Simulation summary

WC run on LuRuZn4 in F-43m (remark: doubtful: the average over energy may be far from the value at the Fermi level itself, and can even change the other way) finished: DOS near E_F (about ±0.2 eV) = 0.622 states/eV per atom
r2SCAN-L run on Ti2ZrRuN4 in P-6m2, with the lattice vectors of Ti2MoRuN4 finished: DOS near E_F (about ±0.2 eV) = 0.620 states/eV per atom
r2SCAN+D4 run on Zn8AlGa in C2/m, (001)-plane biaxial strain: -0.5% finished: DOS near E_F (about ±0.2 eV) = 0.272 states/eV per atom, strain energy per atom = 0.356 meV atom⁻¹, mean in-plane normal stress in the tension-positive convention = -0.704 GPa
rev-vdW-DF2 run on Ta3NbRu4 in I4/mmm finished: DOS near E_F (about ±0.2 eV) = 0.826 states/eV per atom
LDA run on TiMo3 in Fm-3m, +3% biaxial strain in (111), no Poisson relaxation finished: DOS near E_F (about ±0.2 eV) = 0.877 states/eV per atom, average Fermi velocity = 5.213 10⁵ m/s
LDA run on Ni2SSe2 in R-3m finished: DOS near E_F (about ±0.2 eV) = 0.627 states/eV per atom
LDA run on RuCuCo in Pmm2 finished: DOS near E_F (about ±0.2 eV) = 1.269 states/eV per atom, spin polarization ratio near the Fermi energy = -40.83 %, maximum spin magnetic moment on a single atom = 1.504 μB
MVS run on Pb2VO4 in I4/mmm finished: DOS near E_F (about ±0.2 eV) = 0.245 states/eV per atom, spin polarization ratio near the Fermi energy = 99.30 %, maximum spin magnetic moment on a single atom = 1.061 μB
PBEsol run on Sc2MnCuSi4 in Amm2 finished: DOS near E_F (about ±0.2 eV) = 0.509 states/eV per atom, spin polarization ratio near the Fermi energy = 1.33 %, maximum spin magnetic moment on a single atom = 1.496 μB
LDA run on Ca2Au4GaGe3 in P-4m2 finished: DOS near E_F (about ±0.2 eV) = 0.405 states/eV per atom
LAK run on NbSn2S4Se2 in P3m1 finished: DOS near E_F (about ±0.2 eV) = 0.331 states/eV per atom
r2SCAN run on TiTaRu3Al3 in Pmm2 finished: DOS near E_F (about ±0.2 eV) = 0.612 states/eV per atom
r2SCAN run on Ir2AlB in Cmcm finished: DOS near E_F (about ±0.2 eV) = 0.246 states/eV per atom
PBEsol+SOC run on Mn2FeGaN in P4/mmm finished: DOS near E_F (about ±0.2 eV) = 1.204 states/eV per atom, maximum spin magnetic moment on a single atom = 2.700 μB, magnitude of the largest atomic orbital magnetic moment = 0.076 μB
WC run on Nb2MnIn in P4/mmm, -1.5% biaxial strain in the (001) plane finished: DOS near E_F (about ±0.2 eV) = 0.775 states/eV per atom, average Fermi velocity = 3.359 10⁵ m/s
PBEsol run on BaPbNCl in Pmm2, under 4.5 GPa finished: DOS near E_F (about ±0.2 eV) = 0.227 states/eV per atom, average Fermi velocity = 4.735 10⁵ m/s
MS-PBEl run on TiCo2RuSi5 in P3m1 finished: DOS near E_F (about ±0.2 eV) = 0.422 states/eV per atom
PBEsol run on yttrium disilicide in P6/mmm, under +1.12% shear between [1-100] and [11-20] finished: DOS near E_F (about ±0.2 eV) = 0.580 states/eV per atom, average Fermi velocity = 6.920 10⁵ m/s
r2SCAN run on Ni5TlAs in P4/mmm, on the lattice of Ni5AlAs finished: DOS near E_F (about ±0.2 eV) = 0.195 states/eV per atom
PBEsol run on U2Nb in P6/mmm finished: DOS near E_F (about ±0.2 eV) = 1.512 states/eV per atom, average Fermi velocity = 2.323 10⁵ m/s
PBEsol run on MoAg in Pmma finished: DOS near E_F (about ±0.2 eV) = 0.817 states/eV per atom, average Fermi velocity = 3.873 10⁵ m/s
PBEsol run on YRuAu in Imma finished: DOS near E_F (about ±0.2 eV) = 0.812 states/eV per atom
HSE06 run on ScPt2Ga in P4/mmm finished: DOS near E_F (about ±0.2 eV) = 0.239 states/eV per atom
r2SCAN+SOC run on TaWSi2 in R-3m finished: DOS near E_F (about ±0.2 eV) = 0.712 states/eV per atom, average Fermi velocity = 4.653 10⁵ m/s